Computed values

compound, symmetry, case, theory, remark, result
amorphous Al2O3 with 7.2 OH per nm², -, "dichlorodimethylsilane adsorbed, 1.11 nm² cell", HSE06-D3(BJ)//r²SCAN+rVV10, not checked against measurements; one patch of a glass that a learned potential made; the slab has a lower form, "adsorption energy for molecular (undissociated) adsorption, negative if favorable -0.99 eV"
β-gallium oxide, "C2/m, #12", "vacancy on the oxygen sublattice, charge +1, spin 1/2, on the O site with 3 Ga at a mean 1.91 Å, about Cs symmetry, nucleus: O with 4 Ga at 1.92 to 2.09 Å, 4.23 Å from the atom with the most spin", PBEsol on HSE06 geometries, this charge is never the stable one, ¹⁷O Fermi contact term -30.2 MHz; anisotropic part b of the ¹⁷O hyperfine interaction (A∥ = a_iso + 2b) -1.96 MHz; oxygen-17 quadrupole coupling constant (QCC) -2.54 MHz; Voronoi spin population of the atom 0.018 electrons
RuAl, Pm-3m, Nb on Ru's site, r²SCAN, not checked against measurements, "defect formation energy relative to the lowest-energy Nb site at the Ru-rich limit where a native defect becomes spontaneous 2.73 eV; defect formation energy relative to the lowest-energy Nb site at the Al-rich limit where a native defect becomes spontaneous 0.84 eV; defect formation energy relative to the lowest-energy Nb site, with chemical potentials halfway between their extremes 1.79 eV"
the reaction RhCl3* + SiH3* → RhCl2* + SiH3Cl* on Si-terminated MnP-type RhSi(011) (axes b < a < c), -, -, optB88-vdW//rev-vdW-DF2, the same calculation in rev-vdW-DF2 missed its lab check; further bonds break past the saddle; the top lies below the separated reactants or products, activation energy relative to the separately adsorbed reactants 0.21 eV
vapor-phase SiH₂ insertion into a bond of SiCl(CH₃)₃ producing CH₃SiH₂SiCl(CH₃)CH₃, -, -, ωB97X-D3(BJ), -, "r_Si–C (broken bond, product geometry) 3.45 Å; residual Si···C Mayer bond order in the product after cleavage of that bond 0.00; Si-Si distance (new bond in the product) 2.33 Å; Si-Si Mayer bond order (new bond in the product) 0.92; interatomic distance R(Si-C) of the newly created bond in the product 1.87 Å; Si-C Mayer BO (bond formed, product) 1.11"
zircon (ZrSiO₄), -, substitutional gold impurity at the silicon site, G0W0@r²SCAN + r²SCAN relaxation energies, "spin-orbit coupling matters here, and is left out; less sure for a partly filled d or f shell; the host's gap may be too narrow; not converged with the cell's size; not checked against measurements", ε(+/0) − Ev 1.39 eV; ε(0/-) − Ev 2.27 eV; ε(-/2-) − Ev 3.67 eV; ε(2-/3-) − Ev 4.24 eV
"O vacancy with extra NH, near the a-Al₂O₃/a-InGaZn₄O₇ interface", -, at a depth of 0.2 Å in amorphous Al₂O₃ from interface 1, HISS, one site in one model; one charge is only metastable; the glass itself may hold the carrier; the passivant doesn't stay bonded at the defect; the same calculation in HSE06 missed its lab check, defect level (0/-2) above EV of a-InGaZn₄O₇ 4.37 eV
*Al(CH₃)₃ + *TaCl₅ → *Al(CH₃)₃Cl + *TaCl₄ on Al-terminated Al₃Ta(110), -, -, RPBE//rev-vdW-DF2, this method puts whole depositions too far uphill; the program warned about an electronic state, reaction energy for separately adsorbed reactants and products -0.80 eV